Formula; Symmetry; Case; Theory; Remark; Result
Be3P2; #206; Mg incorporated on the Be sublattice, 1 in 24; PET-OMAD-S (machine-learned potential); -; substitution energy -0.07 eV
ordered Mg0.5Zn0.5O; #156; neutral Mg vacancy (site 3 of 3), 48-atom cell; LDA; doubtful: the moment doesn't fit the electron count, so bands are partly filled on this k-mesh; "net spin magnetization integrated over the cell 1.781 μ_B; maximum site-projected spin moment 0.343 μ_B"
CuFeTi2O6; #146; Ta incorporated on the Ti sublattice (site 2 of 2), 1 in 8; PBE; doubtful: it includes the strain energy of another functional's geometry; substitution energy 0.35 eV
Ti2PtPdSi2; #31; (100) face, 7.6 Å film; PET-OMat-S (machine-learned potential); -; surface energy per unit area 2.09 J m-2
YAl3N4; C2/m; (100) surface, 19.8 Å film; PBE; -; E_vac − E_CBM 2.48 eV
zinc-blende ZnS; -; (110) face, 7.6 Å film; Stillinger-Weber (force field); -; surface energy per unit area 1.19 J m-2
PdNiSi2; #26; -; PBE; -; average DOS within approximately ±0.2 eV of the Fermi level 0.261 states/eV per atom
Na2ZnHfO4; C2/m; La substituting for Hf, 16.7% La; B3LYP; -; calculated electronic gap between occupied and empty levels 0.000 eV
TiCrN2; P4/mmm; (110) surface, 4.2 Å film; PBEsol; -; magnetic moment per atom 0.50 μ_B/atom
In2NP; #26; (110) face, 10.0 Å film; PBEsol; -; surface energy per unit area 0.69 J m-2
Ta3S2; #39; Nb incorporated on the Ta sublattice (site 4 of 4), 1 in 24; PBE; -; substitution energy -0.08 eV
IrCoAl2; #225; -; PET-OMat-S (machine-learned potential); -; average volume per atom 12.8 A^3/atom
Sn4Ge8SeS3Te8; #156; -; PBE; -; average volume per atom 27.8 A^3/atom
Mn2NiSi; I-4m2; (100) surface, 3.6 Å film; PBEsol; -; "mean NN distance 2.345 angstrom; slab thickness between the outermost nuclei 2.475 angstrom; minimum atomic pair distance r_min 2.223 angstrom"
NiCuAl4; #156; Si incorporated on the Al sublattice (next to 3 Ni), 1 in 16; r2SCAN; -; average DOS within approximately ±0.4 eV of the Fermi level 0.344 states/eV per atom
TiGe2O6; #21; -; PBE; doubtful: the cell and its end members may not have kept one structure; ΔE_mix vs. P6222 TiO2 and P6222 GeO2 -19.96 meV/atom